Simulation summary

At the PBEsol level, HgAcO6I (space group P312, #149) ((0001) biaxial strain, ε = -3%) shows a calculated bandgap energy of 1.59 eV. According to SevenNet-0 (machine-learned potential), CdBa2SbO6 (space group Fm-3m, #225) has a longitudinal wave speed c_L in a polycrystal of 5.047 km s⁻¹, a transverse sound velocity v_t of the polycrystalline aggregate of 2.691 km s⁻¹ and a Debye temperature from elastic wave velocities of 358.9 K. According to GW (G0W0@r²SCAN), W2InCsO8 (space group P-3m1, #164) has a calculated bandgap energy of 6.92 eV. At the SCAN level, TaAg2In (space group F-43m) shows a density of states within about 0.2 eV of the Fermi energy of 0.609 states/eV per atom and a mean Fermi velocity ⟨v_F⟩ of 3.499 10⁵ m/s. At the rMS-RPBEl level, Hf3MoRu2 (space group P4/mmm) shows a cell volume per atom of 17.1 Å³/atom. According to DD-PBE0, Al6N5P (space group P31m, #157) ((0001) biaxial strain, ε = -2.4%) has a calculated bandgap energy of 4.70 eV. At the r2SCAN level, GaAuSe2 (space group P42/m, #84) shows an ε_s of 6.1. At the PET-OMat-S (machine-learned potential) level, W4C2SiGe (space group P-6m2) shows an E_f of 0.10 eV atom⁻¹. At the rMS-RPBEl level, ZrZnGa (space group F-43m) (on the lattice of ZrCuGa) shows a density of states within about 0.2 eV of the Fermi energy of 0.488 states/eV per atom and a mean Fermi velocity ⟨v_F⟩ of 5.249 10⁵ m/s. At the HSE06 level, AlIrTa (space group I4mm, #107) shows a density of states within about 0.2 eV of the Fermi energy of 0.449 states/eV per atom, a mean Fermi velocity ⟨v_F⟩ of 5.263 10⁵ m/s, a shear modulus (VRH average) of 124.8 GPa, an aggregate Young's modulus Y (VRH) of 316.7 GPa, a single-crystal elastic constant C11 of 449.1 GPa and a single-crystal elastic constant C12 of 98.81 GPa. At the SCAN+rVV10 level, CdCu2GeS2Se2 (space group Fmm2, #42) shows an E_f of -0.44 eV atom⁻¹. At the HISS level, ilmenite-type ZnSnO3 (space group R-3) (+3.6% uniaxial strain along [0001]) shows a cell volume per atom of 11.5 Å³/atom. At the DD-r²SCANH level, CdMg2O3 (space group P-3m1) shows a calculated E_g (direct) of 4.828 eV. According to r2SCAN, Al2InP2N (space group P3m1, #156) has a harmonic average of the effective mass of holes over crystal directions of 0.295 m0. According to HISS, arsenopyrite-type IrN2 has a calculated bandgap energy of 1.60 eV. According to WC, arsenopyrite-type RuSbTe (space group P21/c) (remark: doubtful: it includes the strain energy of another functional's geometry) has an E_f of -0.32 eV atom⁻¹. According to rev-vdW-DF2, Na2RbBN2 (space group I4/mmm, #139) has a cell volume per atom of 15.8 Å³/atom. At the rVV10 level, SnPtS2Te2 (space group P2/m) (-2.4% uniaxial strain along [100]) (remark: doubtful: it relaxed to a cell whose proportions differ from the given one's by over 8%) shows a density of states within about 0.2 eV of the Fermi energy of 0.276 states/eV per atom, an E(ε) − E(0) of 1.097 meV/atom and a uniaxial stress (+ tensile, − compressive) of -0.543 GPa. At the PET-OMat-S (machine-learned potential) level, Pt6GaSb (space group Fm-3m) (remark: without LO-TO splitting) shows a maximum zone-center phonon frequency (no LO-TO splitting) of 180 cm-1. According to r²SCAN+D4, Sr2CaSbBr2Cl (space group P4/mmm) has an electron band mass of 0.42 m0. At the HSE06 level, PtCoNbSi2 (space group I-4m2, #119) shows a calculated bandgap energy of 0.00 eV. At the PBEsol level, Zn6SeTe5 (space group P-4m2) shows a cell volume per atom of 26.9 Å³/atom. According to PBEsol, Mg2AsN3 (space group Cmc21) has an electron band mass of 0.27 m0. At the r2SCAN level, V3C2 (space group R-3c) shows an E_f of -0.61 eV atom⁻¹. According to optB88-vdW, Re3N (space group P-6m2, #187) has a density of states within about 0.2 eV of the Fermi energy of 0.463 states/eV per atom and a mean Fermi velocity ⟨v_F⟩ of 5.756 10⁵ m/s. According to rSCAN, Sn2Al3PtCa3 (space group P-62m, #189) (remark: doubtful: the average over energy may be far from the value at the Fermi level itself, and can even change the other way) has a density of states within about 0.2 eV of the Fermi energy of 0.355 states/eV per atom. According to SOGGA11-X, Be4Se3O (space group P-43m, #215) (uniaxial strain ∥ [110]: -1%) has a calculated bandgap energy of 4.37 eV. According to LDA, ZnAl4As4S (space group R3m) has a cell volume per atom of 21.6 Å³/atom. At the r²SCAN+rVV10 level, SnGeO2 (space group Pc, #7) shows an E_f of -1.34 eV atom⁻¹. According to PBEsol, GaInK2H4 (space group Amm2, #38) has a transverse sound velocity v_t of the polycrystalline aggregate of 1.951 km s⁻¹ and a Debye temperature from elastic wave velocities of 240.5 K. According to PBEsol, Nb3TaB4 (space group Cm, #8) has a bulk modulus of 284 GPa. At the PBEsol level, SnPdTi6 (space group Pm-3, #200) shows a longitudinal wave speed c_L in a polycrystal of 5.710 km s⁻¹, a transverse sound velocity v_t of the polycrystalline aggregate of 2.983 km s⁻¹ and a Debye temperature from elastic wave velocities of 391.4 K.